PbRu2S6 (P-31m, trigonal) was studied in PBEsol+DMFT, where its long-time d-shell moment in the paramagnet (maximum over sites) equals 0.000 Bohr magnetons and its maximum equal-time d-shell moment equals 1.387 Bohr magnetons.

Within PBEsol+DMFT, ZnNiO2 (Pmmm, orthorhombic) is found to have a long-time d-shell moment in the paramagnet (maximum over sites) of 1.888 Bohr magnetons and a maximum equal-time d-shell moment of 1.916 Bohr magnetons.

Ti3Te2Se (R32) was studied in PBEsol+DMFT, where its long-time d-shell moment in the paramagnet (maximum over sites) equals 0.088 Bohr magnetons, its maximum equal-time d-shell moment equals 1.671 Bohr magnetons and its mass enhancement m*/m equals 1.237.

FeCo2Pt4Ni (P2/m, monoclinic) (biaxially strained by +0.5% in the (100) plane) was studied in PBEsol+DMFT, where its long-time d-shell moment in the paramagnet (maximum over sites) equals 2.650 Bohr magnetons and its maximum equal-time d-shell moment equals 2.870 Bohr magnetons.

La2Ir3RhGe4 (P-4m2, tetragonal) (under 10 GPa) was studied in PBEsol+DMFT, where its long-time d-shell moment in the paramagnet (maximum over sites) equals 0.033 Bohr magnetons, its maximum equal-time d-shell moment equals 1.182 Bohr magnetons and its mass enhancement m*/m equals 1.009.

Co4CuSe8 (F-43m, cubic) (under uniaxial strain of +2.4% in the [001] direction) was studied in PBEsol+DMFT, where its long-time d-shell moment in the paramagnet (maximum over sites) equals 0.111 Bohr magnetons, its maximum equal-time d-shell moment equals 1.360 Bohr magnetons and its mass enhancement m*/m equals 1.161.

W2Nb (Cmcm, orthorhombic) was studied in PBEsol+DMFT, where its long-time d-shell moment in the paramagnet (maximum over sites) equals 0.000 Bohr magnetons, its maximum equal-time d-shell moment equals 1.704 Bohr magnetons and its mass enhancement m*/m equals 1.026.

Within PBEsol+DMFT, Al3Mo2Cu (P4/mmm, tetragonal) is found to have a long-time d-shell moment in the paramagnet (maximum over sites) of 0.097 Bohr magnetons, a maximum equal-time d-shell moment of 1.735 Bohr magnetons and a mass enhancement m*/m of 1.066.

B20 MnSi was studied in PBEsol+DMFT, where its long-time d-shell moment in the paramagnet (maximum over sites) equals 0.631 Bohr magnetons, its maximum equal-time d-shell moment equals 1.943 Bohr magnetons and its mass enhancement m*/m equals 1.772.

WCo2Ni (I-4m2, tetragonal) was studied in PBEsol+DMFT, where its long-time d-shell moment in the paramagnet (maximum over sites) equals 0.411 Bohr magnetons, its maximum equal-time d-shell moment equals 1.489 Bohr magnetons and its mass enhancement m*/m equals 1.588.

Within PBEsol+DMFT, MnCu4Hg5 (P4/mmm, tetragonal) (biaxially strained by -2.4% in the (001) plane) is found to have a long-time d-shell moment in the paramagnet (maximum over sites) of 3.584 Bohr magnetons and a maximum equal-time d-shell moment of 3.683 Bohr magnetons.

Within PBEsol+DMFT, Sc3CoGa3Ge2 (P-62m, hexagonal) is found to have a long-time d-shell moment in the paramagnet (maximum over sites) of 0.091 Bohr magnetons, a maximum equal-time d-shell moment of 1.388 Bohr magnetons and a mass enhancement m*/m of 1.066.

RhSbS (Pmn2_1, orthorhombic) was studied in PBEsol+DMFT, where its long-time d-shell moment in the paramagnet (maximum over sites) equals 0.000 Bohr magnetons and its maximum equal-time d-shell moment equals 1.160 Bohr magnetons.

MnRu4Pb3 (I4/mmm, tetragonal) was studied in PBEsol+DMFT, where its long-time d-shell moment in the paramagnet (maximum over sites) equals 3.868 Bohr magnetons and its maximum equal-time d-shell moment equals 3.988 Bohr magnetons.

Fe7Cr6 (R-3m, rhombohedral) (biaxially strained by +2% in the (0001) plane) was studied in PBEsol+DMFT, where its long-time d-shell moment in the paramagnet (maximum over sites) equals 0.825 Bohr magnetons, its maximum equal-time d-shell moment equals 2.326 Bohr magnetons and its mass enhancement m*/m equals 1.682.

Within PBEsol+DMFT, Ti2Fe2Ir2SnAl (P-4m2, tetragonal) (-3% strain along [110], no Poisson relaxation) is found to have a long-time d-shell moment in the paramagnet (maximum over sites) of 0.655 Bohr magnetons, a maximum equal-time d-shell moment of 1.765 Bohr magnetons and a mass enhancement m*/m of 1.988.